{"compound": "tetragonal ZnCu4MgSc4", "space_group": "P4/m", "method": "r²SCAN", "density [g/cm3]": 5.09, "decomposition energy ΔE_d (compound minus competing phases) [meV/atom]": 24, "cohesive energy [eV per atom]": 3.74, "D(E_F) [per eV per atom]": 0.55}
{"compound": "monoclinic Pt10As3Te17", "space_group": "Cm", "method": "r²SCAN", "density [g/cm3]": 9.64, "decomposition energy ΔE_d (compound minus competing phases) [meV/atom]": 45, "cohesive energy [eV per atom]": 3.88, "D(E_F) [per eV per atom]": 0.21}
{"compound": "tetragonal Sn4Ir4Ho3Na2Si6", "space_group": "P4/mbm", "method": "GGA-PBEsol", "density [g/cm3]": 8.72, "D(E_F) [per eV per atom]": 0.46}
{"compound": "tetragonal CeBa2O4", "space_group": "I4/mmm", "method": "r²SCAN", "density [g/cm3]": 5.97, "decomposition energy ΔE_d (compound minus competing phases) [meV/atom]": 26, "cohesive energy [eV per atom]": 5.99}
{"compound": "Rb4Sn2Te7", "space_group": "C2", "method": "r²SCAN+rVV10", "density [g/cm3]": 4.38, "decomposition energy ΔE_d (compound minus competing phases) [meV/atom]": 46, "cohesive energy [eV per atom]": 2.88}
{"compound": "Zr2Pt2InSb", "space_group": "P-4m2", "method": "r²SCAN", "density [g/cm3]": 10.34, "cohesive energy [eV per atom]": 5.72}
{"compound": "cubic perovskite SnBaO3", "method": "r²SCAN", "density [g/cm3]": 7.16, "decomposition energy ΔE_d (compound minus competing phases) [meV/atom]": -36, "cohesive energy [eV per atom]": 5.23, "experiment": "density 7.24 g/cm³ (cubic, 298 K)"}
{"compound": "CoSi3P3", "space_group": "Cm", "method": "r²SCAN", "density [g/cm3]": 3.60, "decomposition energy ΔE_d (compound minus competing phases) [meV/atom]": 10, "cohesive energy [eV per atom]": 4.44}
{"compound": "CsZr3Te2", "space_group": "P4/nmm", "method": "r²SCAN+rVV10", "density [g/cm3]": 4.76, "decomposition energy ΔE_d (compound minus competing phases) [meV/atom]": 71, "cohesive energy [eV per atom]": 4.75, "D(E_F) [per eV per atom]": 0.53}
{"compound": "rhombohedral RuB2", "space_group": "R-3m", "method": "r²SCAN", "density [g/cm3]": 7.63, "decomposition energy ΔE_d (compound minus competing phases) [meV/atom]": 86, "cohesive energy [eV per atom]": 6.43, "D(E_F) [per eV per atom]": 0.51, "experiment": "RuB2 (Pmmn): density 7.567 g/cm³ (X-ray)"}
{"compound": "cubic Pb7Pt3", "space_group": "Im-3m", "method": "r²SCAN", "density [g/cm3]": 13.28, "decomposition energy ΔE_d (compound minus competing phases) [meV/atom]": 61, "cohesive energy [eV per atom]": 3.83, "D(E_F) [per eV per atom]": 0.59}
{"compound": "monoclinic AlBiCa2O6", "space_group": "P21/c", "method": "r²SCAN+rVV10", "density [g/cm3]": 5.88, "decomposition energy ΔE_d (compound minus competing phases) [meV/atom]": 7, "cohesive energy [eV per atom]": 5.36}
{"compound": "TlNb3O6", "space_group": "R-3", "method": "r²SCAN+rVV10", "density [g/cm3]": 6.08, "decomposition energy ΔE_d (compound minus competing phases) [meV/atom]": 174, "cohesive energy [eV per atom]": 6.36}
{"compound": "rhombohedral Al3Ho", "space_group": "R-3m", "method": "r²SCAN", "density [g/cm3]": 5.42, "decomposition energy ΔE_d (compound minus competing phases) [meV/atom]": -18, "D(E_F) [per eV per atom]": 0.27, "experiment": "Al3Ho (cubic, Pm-3m): density 5.324 g/cm³ (X-ray density)"}
{"compound": "orthorhombic Ru2PbAgO7", "space_group": "Imma", "method": "GGA-PBEsol", "density [g/cm3]": 8.04, "D(E_F) [per eV per atom]": 0.64}
{"compound": "tetragonal HfScCN", "space_group": "P4/mmm", "method": "r²SCAN", "density [g/cm3]": 8.65, "decomposition energy ΔE_d (compound minus competing phases) [meV/atom]": 42, "cohesive energy [eV per atom]": 7.31, "D(E_F) [per eV per atom]": 0.06}
{"compound": "hexagonal RuSc6Te2", "space_group": "P-62m", "method": "DFT-LDA", "density [g/cm3]": 5.62, "D(E_F) [per eV per atom]": 0.99}
{"compound": "tetragonal MgCuPS4", "space_group": "I-4", "method": "r²SCAN", "density [g/cm3]": 2.76, "decomposition energy ΔE_d (compound minus competing phases) [meV/atom]": 24, "cohesive energy [eV per atom]": 3.68}
{"compound": "monoclinic Cu3O4", "space_group": "C2/m", "method": "r²SCAN+U", "density [g/cm3]": 5.82, "decomposition energy ΔE_d (compound minus competing phases) [meV/atom]": 131, "D(E_F) [per eV per atom]": 0.16}
{"compound": "rhombohedral Ca3GeSe3S", "space_group": "R3m", "method": "r²SCAN+rVV10", "density [g/cm3]": 3.95, "decomposition energy ΔE_d (compound minus competing phases) [meV/atom]": 59, "cohesive energy [eV per atom]": 4.53}
{"compound": "orthorhombic SnLi2Se3", "space_group": "Cmc21", "method": "r²SCAN+rVV10", "density [g/cm3]": 3.98, "decomposition energy ΔE_d (compound minus competing phases) [meV/atom]": 24, "cohesive energy [eV per atom]": 3.39, "experiment": "SnLi2Se3 (monoclinic): density 4.078 g/cm³ (single crystal, calculated from X-ray cell)"}
{"compound": "BaCu5Al", "space_group": "P-3", "method": "r²SCAN", "density [g/cm3]": 5.96, "cohesive energy [eV per atom]": 3.68, "D(E_F) [per eV per atom]": 0.46}
{"compound": "Ti12Pt2Au4C9", "space_group": "C2/m", "method": "r²SCAN", "density [g/cm3]": 9.14, "decomposition energy ΔE_d (compound minus competing phases) [meV/atom]": 32, "cohesive energy [eV per atom]": 6.40, "D(E_F) [per eV per atom]": 0.27}
{"compound": "TlBO2", "space_group": "P-1", "method": "r²SCAN", "density [g/cm3]": 6.06, "decomposition energy ΔE_d (compound minus competing phases) [meV/atom]": 33, "cohesive energy [eV per atom]": 5.43}